Simulation summary

Compound	System	Functional	Remark	Result
amorphous WO3	reaction W-O + HCl → W-Cl + H-O of one molecule with one W-O bond, at one 1.7 Å bond picked for a low transition state, with the attacked W bonded to 5 O, and the leaving O to 1 W	PBE0-D3(BJ) on r2SCAN+rVV10 geometries	a learned potential made the glass; its cells are open ones, with large voids	computed E<sub>g</sub> (Γ point, unreacted cell without the molecule) 4.42 eV; computed Γ–Γ gap of the periodic cell at the reactant-complex geometry 4.41 eV
non-crystalline Hf<sub>2</sub>Si<sub>2</sub>O<sub>5</sub>N<sub>2</sub>	reaction Hf-N + H2 → Hf-H + H-N of one molecule with one Hf-N bond, for one 2.01 Å bond picked to give a low-energy transition state, where N bonded to 4 Hf (at 96°, 103° and 151° to the bond) is displaced from Hf bonded to 3 O and 2 N	r2SCAN+rVV10	a learned potential made the glass; the attacked bond doesn't fully break	computed electronic gap of the cell at k = 0 in the transition state (TS) 3.04 eV; computed Γ-point electronic gap of the cell in the reaction's final state 2.93 eV
densified amorphous SiO2	reaction Si-O + HCl → Si-Cl + H-O of one molecule with one Si-O bond, at one 1.64 Å bond picked for a low transition state, with the attacked Si bonded to 4 O, and the leaving O to 2 Si at an angle of 133° to the bond	PBE0-D3(BJ) on r2SCAN+rVV10 geometries	the glass is a bond-switching model; a higher saddle may lie on the way	computed electronic gap of the cell at k = 0 in the transition state (TS) 6.99 eV
amorphous SiOₓ with x = 1.5 (modelled as Si44O66)	reaction Si-Si + HCl → Si-Cl + H-Si of one molecule with one Si-Si bond, at one 2.38 Å bond picked for a low transition state, with the attacked Si bonded to 3 O and 1 Si, and the leaving Si to 2 O and 2 Si at angles of 108°, 108° and 115° to the bond	PBE0-D3(BJ) on r2SCAN+rVV10 geometries	the glass is a bond-switching model	computed E<sub>g</sub> (Γ point, unreacted cell without the molecule) 4.65 eV; computed Γ–Γ gap of the periodic cell at the reactant-complex geometry 4.64 eV; computed Γ-point electronic gap of the cell in the reaction's final state 4.62 eV
borophosphosilicate glass with three B and two P to 14 Si (modelled as Si28B6P4O75)	reaction P-O + HBr → P-Br + H-O of one molecule with one P-O bond, at one 1.56 Å bond picked as typical, with the attacked P bonded to 4 O, and the leaving O to 1 P and 1 Si at an angle of 138° to the bond	PBE0-D3(BJ) on r2SCAN+rVV10 geometries	the glass is a bond-switching model	computed E<sub>g</sub> (Γ point, unreacted cell without the molecule) 7.73 eV; computed Γ–Γ gap of the periodic cell at the reactant-complex geometry 6.81 eV; computed electronic gap of the cell at k = 0 in the transition state (TS) 5.23 eV; computed Γ-point electronic gap of the cell in the reaction's final state 7.44 eV
non-crystalline ZnSnO<sub>3</sub>	reaction Zn-O + H2O → Zn-OH + H-O of one molecule with one Zn-O bond, single typical site, bond length 2.06 Å, first shell of target Zn: 5 O, of leaving O: 2 Sn and 2 Zn, angles to the bond at O: 104°, 109°, 110°	PBE0-D3(BJ) on r2SCAN+rVV10 geometries	a learned potential made the glass; the highest of 2 saddles; the H passes by way of another atom; a higher saddle may lie on the way	computed electronic gap of the cell at k = 0 in the transition state (TS) 2.97 eV
non-crystalline As<sub>2</sub>Se<sub>3</sub>	reaction Se-Se + HF → Se-F + H-Se of one molecule with one Se-Se bond, one 2.35 Å target bond screened for a low TS, attacked Se coordinated by 1 Se and 1 As, leaving Se coordinated by 1 Se and 1 As at 92° to the bond	PBE0-D3(BJ) on r2SCAN+rVV10 geometries	a learned potential made the glass; the highest of 2 saddles; the attacked bond doesn't fully break; a higher saddle may lie on the way	computed electronic gap of the cell at k = 0 in the transition state (TS) 2.13 eV
non-crystalline ZrSiO<sub>4</sub>	reaction Zr-O + NH3 → Zr-NH2 + H-O of one molecule with one Zr-O bond, for one representative 1.99 Å Zr–O bond, attacked Zr coordinated by 6 O, leaving O by 3 Zr, at 107° and 119° to the breaking bond	PBE0-D3(BJ) on r2SCAN+rVV10 geometries	a learned potential made the glass	computed E<sub>g</sub> (Γ point, unreacted cell without the molecule) 6.26 eV; computed Γ–Γ gap of the periodic cell at the reactant-complex geometry 5.86 eV
non-crystalline Zr<sub>2</sub>Al<sub>2</sub>O<sub>7</sub>	reaction Zr-O + HBr → Zr-Br + H-O of one molecule with one Zr-O bond, one 2.17 Å site chosen for low transition-state and product energies, attacked Zr having 7 O nearest neighbours, leaving O having 1 Al and 2 Zr, at angles of 99° and 138° to the bond	PBE0-D3(BJ) on r2SCAN+rVV10 geometries	a learned potential made the glass; the molecule falls apart with no barrier; the attacked bond doesn't fully break	computed Γ-point electronic gap of the cell in the reaction's final state 5.67 eV
amorphous hydrogenated silicon carbonitride (a-SiCN:H) containing 21 at.% hydrogen (Si<sub>46</sub>N<sub>32</sub>C<sub>26</sub>H<sub>28</sub> model)	reaction Si-N + HCl → Si-Cl + H-N of one molecule with one Si-N bond, Si–N scission at a site chosen as representative, 1.73 Å bond, target Si bound to 1 H, 2 N and 1 C, leaving-group N shared by 3 Si with its other bonds at 123° and 126° to the cleaved one	r2SCAN+rVV10	the glass is a bond-switching model; this glass's gap and easiest reactions may be those of defects; the molecule splits at another bond first; the attacked bond doesn't fully break	computed Γ-point electronic gap of the cell in the reaction's final state 1.52 eV
non-crystalline InGaZnO<sub>4</sub>	reaction Zn-O + H2S → Zn-SH + H-O of one molecule with one Zn-O bond, at one 2.06 Å bond picked as typical, with the attacked Zn bonded to 5 O, and the leaving O to 1 Ga, 1 Zn and 2 In at angles of 95°, 104° and 125° to the bond	PBE0-D3(BJ) on r2SCAN+rVV10 geometries	a learned potential made the glass; the molecule falls apart with no barrier	computed Γ-point electronic gap of the cell in the reaction's final state 3.17 eV
a-SiBCN (8 at.% H, Si<sub>28</sub>B<sub>24</sub>N<sub>54</sub>C<sub>8</sub>H<sub>10</sub> supercell)	reaction B-N + CH3OH → B-OCH3 + H-N of one molecule with one B-N bond, cleaving one typical 1.43 Å bond, attacked B center with 2 N and 1 C ligands, leaving N linked to 2 B and 1 Si, angles to the bond at the leaving atom 107° and 120°	PBE0-D3(BJ) on r2SCAN+rVV10 geometries	the glass is a bond-switching model; this glass's gap and easiest reactions may be those of defects	computed E<sub>g</sub> (Γ point, unreacted cell without the molecule) 3.82 eV; computed Γ–Γ gap of the periodic cell at the reactant-complex geometry 3.84 eV
non-crystalline GeSe<sub>2</sub>	reaction Ge-Se + NH3 → Ge-NH2 + H-Se of one molecule with one Ge-Se bond, for one representative 2.38 Å Ge–Se bond, attacked Ge coordinated by 4 Se, leaving Se by 2 Ge, Ge–Se–Ge angle 80°	r2SCAN+rVV10	a learned potential made the glass	computed E<sub>g</sub> (Γ point, unreacted cell without the molecule) 1.28 eV; computed Γ–Γ gap of the periodic cell at the reactant-complex geometry 1.28 eV; computed Γ-point electronic gap of the cell in the reaction's final state 1.27 eV
non-crystalline SrTiO<sub>3</sub>	reaction Sr-O + H2 → Sr-H + H-O of one molecule with one Sr-O bond, bond length 2.47 Å, site chosen for a low product, attacked atom Sr (8 O), leaving atom O (1 Ti, 2 Sr, at 102° and 117° to the bond)	PBE0-D3(BJ) on r2SCAN+rVV10 geometries	a learned potential made the glass	computed E<sub>g</sub> (Γ point, unreacted cell without the molecule) 5.65 eV; computed Γ–Γ gap of the periodic cell at the reactant-complex geometry 5.65 eV